crystal  space group  case  method  remark  result
Fe2 Pd1 Pt1  P4/mmm  +0.8% (001) biaxial strain  hybrid DFT (HSE06)  without LO-TO splitting  highest phonon wavenumber at q = 0 (without LO–TO splitting) 235 cm^-1
Ca1 Rh1 Sn1  P4/nmm  -  MACE-MPA-0 (machine-learned potential)  -  volume 23.9 Å³/atom
CaPt3Al2  P6/mmm  -  WC  -  density of states within about 0.2 eV of the Fermi energy 0.258 states/eV per atom
Fe1 V3  Pm-3n  -2.25% biaxial (001) strain at constant perpendicular cell length  PET-OMat-S (machine-learned potential)  -  lowest zone-center optical phonon frequency (negative if imaginary) 190.7 cm^-1
In1 Pd1 Sb1  P3m1  -  WC  -  computed electronic band gap 0.00 eV
C1 N5 V6  P-3m1  -  DFT (PBEsol)  -  elastic stiffness coefficient c33 548.6 GPa; elastic stiffness coefficient c44 215.0 GPa; polycrystalline Poisson's ratio ν (Hill average) 0.265; longitudinal sound velocity vl (polycrystalline) 9.673 km s⁻¹; speed of sound (shear waves, polycrystal) 5.472 km s⁻¹; Debye temperature (elastic) 887.8 K
Pd3 Pt1  I4/mmm  -  DFT (r2SCAN)  -  in-plane ρλ product 4.545 10⁻¹⁶ Ω m²; product of resistivity and electron mean free path along the c direction 4.769 10⁻¹⁶ Ω m²
B1 Ca1 N3 Sr2  P4/mmm  -  DFT (PBEsol)  -  electron effective mass m* 0.29 m_e
Cd1 In1 K1 Mg1 S2 Se2  C2  -  HISS  -  computed electronic band gap 2.91 eV
S2 Se2 Sn1 W1  P-3m1  -  rVV10  -  crystal density 6.444 g/cm³; ⟨dNN⟩ 2.601 Å; a 3.597 Å; lattice parameter c 12.06 Å; W-site bond length averaged over the 6 nearest neighbours 2.614 Å
Pt6 V1 W1  P-6m2  -  DFT (LDA)  -  density of states within about 0.2 eV of the Fermi energy 0.687 states/eV per atom
Nb5 Ti1  Cmmm  P = 7.5 GPa  r2SCAN+SOC  -  density of states within about 0.2 eV of the Fermi energy 1.414 states/eV per atom